Calculated properties

At the PET-OMat-S (machine-learned potential) level, Pt substituting for Ir (site 1 of 2) in Ti2MnIr2NiAl2 (P-4m2) (1 in 8) shows a substitution energy of 0.11 eV.
According to SevenNet-l3i5 (machine-learned potential), the Li_Ge defect in L12 Fe3Ge (1 of 8 replaced) has a substitution energy of 1.20 eV.
At the r2SCAN meta-GGA level, the (100) surface of orthorhombic Ba2SrS3 (Immm) (thickness t = 11.0 Å) shows an electron affinity of 1.78 eV.
According to r²SCAN+SOC, MgRh4In3 (I4/mmm) has an energy of formation of -0.59 eV/atom.
According to HISS, the (11-20) surface of BaFeTeO6 (P312) (10.2 Å film) has an electron affinity of 5.97 eV.
According to r²SCAN+rVV10, the (110) surface of monoclinic MnCoPt2Ni2 (P2/m) (thickness t = 13.7 Å) has a net moment of 1.38 μB/atom.
According to PBEsol+DMFT, the Au_Ni defect in rock-salt NiO (6.25% Au-doped) (remark: not the ground state) has a largest lasting moment of a d shell in the paramagnet of 1.895 μB and a largest instantaneous moment of a d shell of 1.921 μB.
At the HSE06 hybrid DFT level, the (11-20) surface of trigonal CoPdNi4 (P3m1) (thickness t = 6.3 Å) (remark: doubtful: it includes the strain energy of another functional's geometry) shows a surface energy of 1.35 J/m2.
At the HSE06 hybrid DFT level, the (110) surface of cubic NH4At (P-43m) (thickness t = 6.2 Å) shows an ionization energy of 5.54 eV.
At the HSE06 hybrid DFT level, the (100) surface of tetragonal MnPtCu2 (I4/mmm) (thickness t = 7.4 Å) shows a density of states within about 0.2 eV of the Fermi level of 0.236 states/eV per atom, a spin polarisation near the Fermi level of -2.59 % and a largest spin moment on one atom of 4.512 μB.
According to PET-MAD-S 1.6 (machine-learned potential), trigonal HfTi3Al2 (P-3m1) has a bulk modulus of 116 GPa.
According to r2SCAN meta-GGA, the Ru_Mo defect in trigonal W2MoAl3N6 (P3m1) (1 of 4 replaced) has a substitution energy of 0.63 eV.
According to DFT (PBEsol), the Ta_Zr defect in hexagonal ZrCu5 (P6/mmm) (1 of 6 replaced) has a density of states within about 0.4 eV of the Fermi level of 0.697 states/eV per atom.
At the r²SCAN0 level, a neutral Zr vacancy (site 2 of 2) in Hf3Zr2S9Se (P3m1) (45-atom cell) shows a calculated widest gap near the Fermi level of 2.114 eV and a calculated gap between filled and empty levels of 2.114 eV.
At the r2SCAN meta-GGA level, the (11-20) surface of trigonal Mn2ZnO6 (P-31m) (thickness t = 9.6 Å) shows a largest spin moment on one atom of 2.451 μB.
At the HSE06 hybrid DFT level, the (110) surface of tetragonal TiNb2Ru3 (P4/mmm) (thickness t = 6.4 Å) shows a density of states within about 0.2 eV of the Fermi level of 0.533 states/eV per atom.
According to rVV10, As substituting for Se (site 2 of 2) in W3Se2Te4 (P3m1) (1 in 8) (remark: doubtful) has a calculated widest gap near the Fermi level of 0.358 eV.
At the DFT (PBEsol) level, the Fe_Pt defect (next to 2 Mo, 6 Ni and 4 Pt) in orthorhombic MoPt6Ni5 (Cmmm) (1 of 18 replaced) shows a substitution energy of 0.13 eV.
According to DFT (PBEsol), the (110) surface of tetragonal Nb5Mo4Ru (P4/mmm) (thickness t = 9.0 Å) has a work function of 4.55 eV.
According to HSE06 hybrid DFT, Na substituting for Ca in Ca2CuO3 (Immm) (1 in 10) has a density of states within about 0.4 eV of the Fermi level of 0.064 states/eV per atom.
At the r2SCAN meta-GGA level, the (100) surface of orthorhombic Au2SnBi (Pmmn) (thickness t = 8.8 Å) shows a work function of 4.36 eV.
At the DFT (PBEsol) level, the (010) surface of monoclinic Zr3Co2Ga4 (C2/m) (thickness t = 8.1 Å) shows a work function of 4.29 eV.
According to HSE06 hybrid DFT, the (11-20) surface of Ca2MgO3 (P-3m1) (8.1 Å film) has a calculated band gap of 3.37 eV.
At the HSE06 hybrid DFT level, the (001) surface of Ca2RhF8 (C2/m) (8.5 Å film) shows a net moment of 0.09 μB/atom.